GGA-PBEsol run on NaSbTe2 [C2/c] finished: frequency of the lowest Γ-point optical mode (negative values denote imaginary frequencies) = 29.98 cm-1
MACE-MPA-0 (machine-learned potential) run on tetragonal Li5CoSeO2 [P4/mmm, tetragonal] finished: frequency of the lowest Γ-point optical mode (negative values denote imaginary frequencies) = 123.2 cm-1
EAM (force field) run on orthorhombic Co5Ni3Cu2 [Amm2, orthorhombic] finished: frequency of the lowest Γ-point optical mode (negative values denote imaginary frequencies) = 74.94 cm-1
r2SCAN+D3(BJ) run on orthorhombic CO2 [Pbcn, orthorhombic], at 2 GPa finished: frequency of the lowest Γ-point optical mode (negative values denote imaginary frequencies) = -36.30 cm-1
HSE06 run on rhombohedral Zn2GeO4 [R-3, rhombohedral], -3% [0001] uniaxial strain, lateral dimensions fixed finished: frequency of the lowest Γ-point optical mode (negative values denote imaginary frequencies) = 66.57 cm-1
PET-OMat-S (machine-learned potential) run on rhombohedral Mn12Ge5 [R32, rhombohedral] finished: frequency of the lowest Γ-point optical mode (negative values denote imaginary frequencies) = 72.25 cm-1
GGA-PBEsol run on rhombohedral CaInCl3 [R3m, rhombohedral] finished: frequency of the lowest Γ-point optical mode (negative values denote imaginary frequencies) = 37.93 cm-1, relative permittivity εr (electronic contribution, averaged over directions) = 3.328, long-wavelength refractive index n∞ averaged over polarisation directions = 1.824, Δn (ne − no) = 0.017
HSE06 run on BaNiPb2 [Cmcm] finished: frequency of the lowest Γ-point optical mode (negative values denote imaginary frequencies) = 28.30 cm-1
SevenNet-l3i5 (machine-learned potential) run on orthorhombic Fe5PtNi6 [Immm, orthorhombic] finished: frequency of the lowest Γ-point optical mode (negative values denote imaginary frequencies) = 67.34 cm-1
r²SCAN run on cubic ZrMo2 [Fd-3m, cubic], constrained to the ZrCo2 lattice finished: frequency of the lowest Γ-point optical mode (negative values denote imaginary frequencies) = 147.9 cm-1
PET-OMat-S (machine-learned potential) run on trigonal Sn3Ge2Si7 [P3m1, trigonal] finished: frequency of the lowest Γ-point optical mode (negative values denote imaginary frequencies) = 41.53 cm-1
optB88-vdW run on rhombohedral KRb2Ag3BiSb [R3m, rhombohedral] finished: frequency of the lowest Γ-point optical mode (negative values denote imaginary frequencies) = 46.49 cm-1